Simulation summary

Compound & Symmetry & System & Functional & Result & measured \\
\hline
O1-NiO2 & P-3m1 & - & r2SCAN+rVV10 & density ρ 5.22 g/cm3; cohesive energy 4.46 eV per atom & - \\
CaPt2Al & R-3m & - & r2SCAN meta-GGA & density ρ 9.46 g/cm3; cohesive energy 5.24 eV per atom; DOS at the Fermi level 0.34 per eV per atom & - \\
BiSeBr & Pnma & - & r2SCAN meta-GGA & density ρ 6.35 g/cm3; formation energy ΔE$_{cp}$ relative to the most competing phases -19 meV per atom; cohesive energy 2.68 eV per atom & density 6.94 g/cm³ (298 K, X-ray) \\
Li$_2$YNiSi$_2$ & Cmcm, orthorhombic & - & DFT (PBE) & density ρ 3.54 g/cm3; cohesive energy 4.01 eV per atom; DOS at the Fermi level 0.36 per eV per atom & - \\
TiCuSiAs & P4/nmm, tetragonal & - & r2SCAN+rVV10 & density ρ 6.17 g/cm3; formation energy ΔE$_{cp}$ relative to the most competing phases 37 meV per atom; cohesive energy 4.76 eV per atom; DOS at the Fermi level 0.24 per eV per atom & - \\
MnRu & P6$_3$/mmc, hexagonal & - & DFT (PBE) & density ρ 9.99 g/cm3; formation energy ΔE$_{cp}$ relative to the most competing phases 49 meV per atom; cohesive energy 5.29 eV per atom; DOS at the Fermi level 0.97 per eV per atom & - \\
Li$_2$SiO$_3$ & Cmc2$_1$, orthorhombic & - & DFT (PBE) & density ρ 2.46 g/cm3; formation energy ΔE$_{cp}$ relative to the most competing phases -39 meV per atom; cohesive energy 5.39 eV per atom & density 2.52 g/cm³ (298 K) \\
CsScCl$_3$ & P6$_3$/mmc, hexagonal & - & HSEsol & density ρ 3.36 g/cm3 & - \\
LiZrPtZn & F$\bar{4}$3m, cubic & - & DFT (PBEsol) & density ρ 9.61 g/cm3; DOS at the Fermi level 1.79 per eV per atom & - \\
Sr$_3$MoO$_6$ & R$\bar{3}$, rhombohedral & - & DFT (PBEsol) & density ρ 4.83 g/cm3 & - \\
Ag$_2$CO$_3$ & Pm, monoclinic & - & r2SCAN meta-GGA & density ρ 5.87 g/cm3; formation energy ΔE$_{cp}$ relative to the most competing phases 51 meV per atom & Ag2CO3 (P21/m): density 6.08 g/cm³ (298 K) \\
FeSbOF$_6$ & Cc, monoclinic & - & PBE+U & density ρ 3.55 g/cm3 & - \\
TaRuGe & Ima2 & - & DFT (PBE) & density ρ 12.64 g/cm3; formation energy ΔE$_{cp}$ relative to the most competing phases -38 meV per atom; cohesive energy 6.57 eV per atom; DOS at the Fermi level 0.58 per eV per atom & - \\
AcMnO$_3$ & Imma, orthorhombic & - & r2SCAN meta-GGA & density ρ 8.77 g/cm3; cohesive energy 6.08 eV per atom; DOS at the Fermi level 0.108 per eV per atom & - \\
Mn$_3$FePt$_5$Ga & P4/nmm, tetragonal & - & r2SCAN meta-GGA & density ρ 14.45 g/cm3; formation energy ΔE$_{cp}$ relative to the most competing phases 2 meV per atom; cohesive energy 5.22 eV per atom; DOS at the Fermi level 0.17 per eV per atom & - \\
Pr$_2$Cr$_2$Si$_4$C & Cmmm, orthorhombic & nonmagnetic calculation & DFT (PBE) & density ρ 5.75 g/cm3; DOS at the Fermi level 0.90 per eV per atom & - \\
Na$_4$NH$_2$(NH$_2$) & Cm, monoclinic & - & r2SCAN meta-GGA & density ρ 1.55 g/cm3; formation energy ΔE$_{cp}$ relative to the most competing phases 56 meV per atom; cohesive energy 2.60 eV per atom & - \\
Li$_2$CaHfO$_4$ & I$\bar{4}$m2, tetragonal & - & DFT (PBEsol) & density ρ 5.31 g/cm3 & - \\
CdI2-type CoO$_2$ & - & - & r2SCAN+U & density ρ 4.80 g/cm3 & - \\
AgAu$_3$O$_4$ & P$\bar{1}$, triclinic & - & vdW-DF3-opt2 & density ρ 10.85 g/cm3; formation energy ΔE$_{cp}$ relative to the most competing phases 18 meV per atom & - \\
Co2As & P-62m & - & r2SCAN meta-GGA & density ρ 8.81 g/cm3; formation energy ΔE$_{cp}$ relative to the most competing phases 133 meV per atom; cohesive energy 4.11 eV per atom; DOS at the Fermi level 0.28 per eV per atom & Co2As (phase not stated): density 8.28 g/cm³ \\
RbCdZrF$_7$ & Cmcm, orthorhombic & - & r2SCAN meta-GGA & density ρ 4.35 g/cm3; formation energy ΔE$_{cp}$ relative to the most competing phases 2 meV per atom; cohesive energy 4.80 eV per atom & - \\
PdVO$_3$ & Cmcm, orthorhombic & - & r2SCAN meta-GGA & density ρ 4.30 g/cm3; formation energy ΔE$_{cp}$ relative to the most competing phases 316 meV per atom; cohesive energy 4.99 eV per atom & - \\
Ba3Ti2O6(O2) & Cm & - & r2SCAN meta-GGA & density ρ 5.55 g/cm3; cohesive energy 6.00 eV per atom & - \\
LiTmS$_2$ & R$\bar{3}$m, rhombohedral & - & HSE06 hybrid DFT & density ρ 5.08 g/cm3; formation energy ΔE$_{cp}$ relative to the most competing phases -59 meV per atom & - \\
OsS2Br6 & C2/c & - & r2SCAN+rVV10 & density ρ 4.60 g/cm3; formation energy ΔE$_{cp}$ relative to the most competing phases 56 meV per atom; cohesive energy 2.75 eV per atom & - \\
Cs$_3$TlCl$_6$ & F$\bar{4}$3m, cubic & - & r2SCAN meta-GGA & density ρ 3.63 g/cm3; cohesive energy 2.94 eV per atom & - \\
Na$_2$Mn$_2$O$_5$ & P$\bar{1}$, triclinic & - & r2SCAN+U & density ρ 4.10 g/cm3 & - \\
Mg(CO$_2$)(SO$_4$) & Imm2, orthorhombic & - & r2SCAN meta-GGA & density ρ 2.29 g/cm3; formation energy ΔE$_{cp}$ relative to the most competing phases 67 meV per atom; cohesive energy 5.06 eV per atom & - \\
Sc$_3$Pb & Pm$\bar{3}$m, cubic & - & DFT (PBE) & density ρ 5.96 g/cm3; formation energy ΔE$_{cp}$ relative to the most competing phases 33 meV per atom; cohesive energy 4.11 eV per atom; DOS at the Fermi level 0.89 per eV per atom & - \\
Fe$_3$Cl$_8$ & P3$_1$21, trigonal & - & r2SCAN+U+rVV10 & density ρ 3.00 g/cm3; formation energy ΔE$_{cp}$ relative to the most competing phases 31 meV per atom & - \\
LaPtAu & Pnma & - & r2SCAN meta-GGA & density ρ 13.02 g/cm3; formation energy ΔE$_{cp}$ relative to the most competing phases -7 meV per atom; cohesive energy 5.39 eV per atom; DOS at the Fermi level 0.38 per eV per atom & - \\